formula & measured & theory & remark & result \\
\hline
Fm-3m Au(100) on P4/nmm BiOI(001) & - & r2SCAN+rVV10 with HSE06 band edges & this method failed a lab check: a barrier's change between two metals on one substrate & electron barrier height -0.354 eV; hole barrier height 2.36 eV \\
Au(111) on La2SiO5(100) (X1 oxyorthosilicate structure) & - & r2SCAN+rVV10 with HSE06 band edges & - & electron barrier height 3.74 eV \\
cadmium telluride (001) contacted by antimony & Sb on CdTe: Schottky barrier for electrons = 0.76 eV (300 K, n-type; average where reported values spread), Schottky barrier for holes = 0.97 eV & r2SCAN with HSE06 band edges & this method failed a lab check: a barrier's change between two contacts on one III–V crystal; this method failed a lab check: a barrier's change between two nitrides or other such compounds on Si or Ge & electron barrier height 0.908 eV; hole barrier height 0.335 eV \\
indium(101) deposited on tantalum pentoxide (100) & - & r2SCAN+rVV10 with HSE06 band edges & - & electron barrier height 0.402 eV \\
beryllium telluride (110) contacted by erbium antimonide & - & r2SCAN with HSE06 band edges & this method failed a lab check: a barrier's change between two contacts on one III–V crystal; this method failed a lab check: a barrier's change between two nitrides or other such compounds on Si or Ge; 4f levels left out & electron barrier height 2.08 eV; hole barrier height 0.329 eV \\
YZn(110)/cubic carbon(110) stack, lattice match 4 & - & r2SCAN+rVV10 with HSE06 band edges & this method failed a lab check: a barrier's change between two metals on one substrate & electron barrier height 4.30 eV; hole barrier height 1.00 eV \\
Bi(0001) on ZrO2(110) (polar orthorhombic hafnia structure) & - & r2SCAN+rVV10 with HSE06 band edges & - & electron barrier height 2.42 eV \\
platinum(111)/cadmium tin phosphide (110) stack & - & r2SCAN+rVV10 with HSE06 band edges & this method failed a lab check: a barrier's change between two metals on one substrate & electron barrier height 0.245 eV; hole barrier height 0.954 eV \\
HfSiS(001)/rhombohedral germanium telluride (11-20) stack & - & r2SCAN+rVV10 with HSE06 band edges & this method failed a lab check: a barrier's change between two metals on one substrate & electron barrier height 0.637 eV \\
Pd3Sn(100)/strontium oxide (100) stack & - & r2SCAN+rVV10 with HSE06 band edges & this method failed a lab check: a barrier's change between two metals on one substrate & electron barrier height 2.55 eV; hole barrier height 2.22 eV \\
niobium arsenide (101)/CuNbO3(110) stack & - & r2SCAN+rVV10 with HSE06 band edges & this method failed a lab check: a barrier's change between two metals on one substrate & electron barrier height 0.472 eV; hole barrier height 1.77 eV \\
P42/mnm RuO2(100) on Pbcn AlTaO4(010) & - & r2SCAN+rVV10 with HSE06 band edges & this method failed a lab check: a barrier's change between two metals on one substrate & electron barrier height 3.06 eV; hole barrier height 1.93 eV \\
NiAl(110) on MgO(001) (rock salt structure) & - & r2SCAN+rVV10 with HSE06 band edges & - & electron barrier height 3.53 eV \\
silicon(111) contacted by titanium & Ti on Si: Schottky barrier for electrons = 0.5 eV (n+ Si contact), Schottky barrier for holes = 0.61 eV (p-type Si) & r2SCAN with HSE06 band edges & - & electron barrier height 0.274 eV; hole barrier height 0.845 eV \\
rhodium(111)/SrMg2N2(10-11) stack, lattice match 3 & - & r2SCAN+rVV10 with HSE06 band edges & this method failed a lab check: a barrier's change between two metals on one substrate & electron barrier height 1.96 eV; hole barrier height 0.985 eV \\
I41md NbAs(101) on I-4 BPO4(100) & - & r2SCAN+rVV10 with HSE06 band edges & this method failed a lab check: a barrier's change between two metals on one substrate & electron barrier height 3.13 eV; hole barrier height 6.50 eV \\
titanium(10-11)/germanium(100) stack & Ti on Ge: Schottky barrier for electrons = 0.56 eV (n-type) & r2SCAN+rVV10 with HSE06 band edges & this method failed a lab check: a barrier's change between two metals on one substrate & electron barrier height 0.461 eV; hole barrier height 0.210 eV \\
Lu on AlGaAs2(110) & - & r2SCAN with HSE06 band edges & this method failed a lab check: a barrier's change between two contacts on one III–V crystal; this method failed a lab check: a barrier's change between two nitrides or other such compounds on Si or Ge & electron barrier height 0.645 eV; hole barrier height 1.09 eV \\
ruthenium dioxide (100)/NaTlO2(10-14) stack & - & r2SCAN+rVV10 with HSE06 band edges & this method failed a lab check: a barrier's change between two metals on one substrate & electron barrier height 0.344 eV; hole barrier height 1.48 eV \\
tungsten(110) deposited on lanthanum scandate (001) & - & r2SCAN+rVV10 with HSE06 band edges & - & electron barrier height 1.77 eV \\
silver(001) deposited on lanthanum scandate (100) & - & r2SCAN+rVV10 with HSE06 band edges & - & electron barrier height 2.62 eV \\
amorphous Al0.9B0.1O0.91N0.39/gallium nitride stack & - & r2SCAN with hybrid band edges & a learned potential made the glass; this method failed a lab check: barrier for electrons & conduction-band offset ΔE_c (Al0.9B0.1O0.91N0.39 relative to GaN) 2.19 eV \\
Pt3Si(10-1)/platinum dioxide (100) stack & - & r2SCAN+rVV10 with HSE06 band edges & this method failed a lab check: a barrier's change between two metals on one substrate & electron barrier height 0.714 eV; hole barrier height 1.40 eV \\
rhodium(110)/copper aluminum disulfide (101) stack, lattice match 2 & - & r2SCAN+rVV10 with HSE06 band edges & this method failed a lab check: a barrier's change between two metals on one substrate & electron barrier height 2.07 eV; hole barrier height 1.07 eV \\